Computed values

DFT (r2SCAN) predicts that a neutral Sc vacancy in ScCu4P2 (space group P42/mnm) (28-atom cell) has a DOS within ~0.4 eV of EF of 0.241 states/eV per atom.
DFT-PBEsol predicts that the (001) Cs2MoO2S2 surface (space group C2/c) (film thickness 13.1 Å) has an electron affinity (EA) of 3.2 eV.
DFT (r2SCAN) gives the (10-10) FrKI2 surface (space group R-3m) (film thickness 12.0 Å) an electron affinity (EA) of 1.7 eV.
PET-OMat-S (machine-learned potential) gives Y2Ag2TeS3 (space group Cm) a shear modulus (VRH average) of 25.30 GPa, an isotropic Young's modulus in the Voigt–Reuss–Hill (VRH) scheme of 66.12 GPa, a highest zone-center phonon frequency of the computed cell of 282.8 1/cm, an alloy formation enthalpy from the P-421m parent compounds YAgS2 and YAgTe2 of 26.29 meV atom⁻¹, a Poisson's ratio (Voigt–Reuss–Hill average) of 0.306 and a speed of sound (longitudinal, polycrystalline) of 4.108 km s⁻¹.
PET-MAD-S 1.6 (machine-learned potential) gives Cs2WOBr3Cl2 (space group Fmm2) a shear modulus (VRH average) of 6.02 GPa, an isotropic Young's modulus in the Voigt–Reuss–Hill (VRH) scheme of 15.08 GPa, a highest zone-center phonon frequency of the computed cell of 990.5 1/cm, an alloy formation enthalpy from the I4mm parent compounds Cs2WOBr5 and Cs2WOCl5 of 3.513 meV atom⁻¹, a Poisson's ratio (Voigt–Reuss–Hill average) of 0.252 and a speed of sound (longitudinal, polycrystalline) of 2.030 km s⁻¹.
N12 gives Ge11C (space group C2) a computed E_LUMO − E_HOMO of 0.025 eV.
HSE03 predicts that the (001) Mg5Pd6Sn surface (space group P2/m) (film thickness 13.2 Å) has a DOS within ~0.2 eV of EF of 0.334 states/eV per atom.
hybrid DFT (HSE06) gives a neutral vacancy on the Sn sublattice (site 3 of 4) in ordered Si0.5Sn0.5 (space group P3m1) (tin-rich, 32 atoms/cell) (remark: doubtful: it includes the strain energy of another functional's geometry) a formation energy of 2.7 eV.
rev-vdW-DF2 predicts that ZrSn3Te4S4 (space group P2/m) has a computed band gap of 0.0 eV.
hybrid DFT (HSE06) gives the (010) surface of Cu2O3 (space group Fdd2) (14.9 Å film) an ionization potential (IP) of 7.9 eV.
vdW-DF2 gives Sb3AsS6 (space group Pmc2_1) a volume of 28 Å^3/atom.
PBEsol+DMFT gives Cl substituting for Se in VSnS3Se (space group Ima2) (25% Cl) a maximum PM-phase persistent d-shell moment of 1.674 μB and a highest instantaneous on-site magnetic moment of the d electrons of 2.228 μB.
DFT (r2SCAN) gives Cr substituting for Mn in LiMnO4 (space group Cmcm) (16.7% Cr) a net spin magnetic moment per cell of 1 μB and a maximum site-projected spin moment of 0.464 μB.
DFT-PBEsol gives the (110) IrInO4 surface (space group I4_1md) (film thickness 4.6 Å) a computed band gap of 0.2 eV.
DFT (r2SCAN) gives W3Mo4 (space group I4/mmm) a DOS within ~0.4 eV of EF of 0.522 states/eV per atom.
DFT (r2SCAN) gives In5Sn2 (space group C2/m) a lattice parameter a of 10.62 Å, a b of 4.674 Å and a lattice parameter c of 7.584 Å.
hybrid DFT (HSE06) gives the (010) NbV2C surface (space group Cmcm) (film thickness 4.4 Å) (remark: doubtful: it includes the strain energy of another functional's geometry) a γ_surf of 3.2 J m⁻².
r2SCAN+rVV10 predicts that neutral interstitial F in Mg3CdZn2Se6 (space group Cm) (relative to the pure elements, supercell of 36 atoms) has a formation energy of -2.7 eV.
MACE-MPA-0 (machine-learned potential) gives neptunium monophosphide (space group Pm-3m) a speed of sound (longitudinal, polycrystalline) of 3.753 km s⁻¹, a speed of sound (shear waves, polycrystal) of 1.533 km s⁻¹ and a θD^el of 192.6 K.
DFT-PBEsol gives a slab cut parallel to the (110) plane of Ta5W4Ru (approximately 9 Å thick) a DOS within ~0.2 eV of EF of 0.787 states/eV per atom.
DFT-PBEsol gives Re substituting for Mg in chalcopyrite MgSiP2 (space group I-42d) (1 in 16) an energy of substitution of 3.4 eV.
r2SCAN+SOC predicts that the (001) TlCdBr3 surface (space group Pnma) (film thickness 22.8 Å) (remark: doubtful: it includes the strain energy of another functional's geometry) has a γ_surf of 0.1 J m⁻².
MACE-MPA-0 (machine-learned potential) predicts that a neutral Mo antisite on the Ta site (next to 10 Mo and 4 Ta) in Ta3Mo5 (space group I4mm) (molybdenum-rich, 32 atoms/cell) has a formation energy of -0.3 eV.
DFT-PBEsol predicts that IrCuO4 (space group I41md) has a DOS within ~0.4 eV of EF of 0.597 states/eV per atom.
r2SCAN+D3(BJ) gives Bi incorporated on the S sublattice (site 2 of 2) in silicon disulfide (space group P2_1/c) (substitution level 1/24) a lattice parameter a of 6.285 Å, a b of 7.816 Å, a lattice parameter c of 5.941 Å, an average distance from the impurity site to the 2 nearest atoms of 2.623 Å and a ΔV/V (per-atom volumes) of 3.493 %.
DFT-PBEsol gives the (101) manganese aluminum surface (space group P4/mmm) (film thickness 10.7 Å) an electron work function of 4.7 eV.
r2SCANh gives Ca4GeTe3S2 (space group P1) a photon energy at which the absorption coefficient reaches 10 μm⁻¹ of 3.328 eV, a 589 nm reflectivity of 22.07 %, an index of refraction n for 589 nm light of 2.772, an Im(ñ) at 589 nm of 0.000, an index of refraction n for 193 nm light of 1.907 and an Im(ñ) at 193 nm of 1.862.
DFT (r2SCAN) gives the (010) VNb2TaO8 surface (space group Imm2) (film thickness 3.4 Å) (remark: not the ground state) an average distance from each atom to its closest neighbor of 1.911 Å, a distance between the top and bottom atomic planes of the slab of 2.543 Å and a smallest interatomic separation of 1.850 Å.
r2SCAN+D3(BJ)-ATM gives Ga substituting for Cd in wurtzite CdTe (space group P63mc) (1 in 18) (remark: doubtful) an energy of substitution of 1.2 eV.
DFT (LDA) predicts that a two-dimensional crystal of Mo2SSeTe2 (space group C2/m) (number of layers: 2) has an ionization potential (IP) of 4.2 eV.
hybrid DFT (HSE06) gives ordered Mg0.2Hg0.8Te (space group R3m) a computed min. direct gap of 0.281 eV.
CHGNet 0.3.0 (machine-learned potential) gives DyAgSn (space group P6_3mc) a volume of 24 Å^3/atom.